{"compound": "Ta2W9N18", "space_group": "P-62m", "method": "r²SCAN", "shear modulus [GPa]": 198, "Young's modulus [GPa]": 485}
{"compound": "Cd30SnSe22S10", "space_group": "Cm", "method": "r2SCAN+rVV10", "shear modulus [GPa]": 15, "Young's modulus [GPa]": 40}
{"compound": "LiSbO3", "space_group": "R3c", "method": "r²SCAN", "shear modulus [GPa]": 111, "Young's modulus [GPa]": 268}
{"compound": "Cs2K2MgIn2As4", "space_group": "Pban", "method": "r2SCAN+rVV10", "shear modulus [GPa]": 14, "Young's modulus [GPa]": 36}
{"compound": "Nb4KrF22", "space_group": "P1", "method": "r2SCAN+rVV10", "shear modulus [GPa]": 8, "Young's modulus [GPa]": 20}
{"compound": "In3AsSe3", "space_group": "Pmm2", "method": "r2SCAN+rVV10", "shear modulus [GPa]": 16, "Young's modulus [GPa]": 41}
{"compound": "MgVS2", "space_group": "R-3m", "method": "r2SCAN+rVV10", "shear modulus [GPa]": 60, "Young's modulus [GPa]": 147}
{"compound": "Sr4Ti3Nb2O15", "space_group": "R-3m", "method": "r²SCAN", "shear modulus [GPa]": 116, "Young's modulus [GPa]": 291}
{"compound": "Nb2IF4", "space_group": "Im-3m", "method": "r2SCAN+rVV10", "shear modulus [GPa]": 11, "Young's modulus [GPa]": 28}
{"compound": "Zr13Hg6N8", "space_group": "P-3m1", "method": "r²SCAN", "shear modulus [GPa]": 75, "Young's modulus [GPa]": 194}
{"compound": "CaCuBi", "space_group": "P63/mmc", "method": "r2SCAN+rVV10", "shear modulus [GPa]": 34, "Young's modulus [GPa]": 83}
{"compound": "Mg2ZrNi", "space_group": "Cmcm", "method": "r²SCAN", "shear modulus [GPa]": 35, "Young's modulus [GPa]": 90}
{"compound": "Sc3Zr2Bi3", "space_group": "P63/mcm", "method": "r2SCAN+rVV10", "shear modulus [GPa]": 40.6, "Young's modulus [GPa]": 105}
{"compound": "Tl3Ga9O2S13", "space_group": "P-6", "method": "r²SCAN", "shear modulus [GPa]": 18, "Young's modulus [GPa]": 46}
{"compound": "Nb2Fe3Al", "space_group": "P63/mmc", "method": "r²SCAN", "shear modulus [GPa]": 90, "Young's modulus [GPa]": 228}
{"compound": "MgZr3Al3", "space_group": "P-6m2", "method": "r²SCAN", "shear modulus [GPa]": 66, "Young's modulus [GPa]": 162}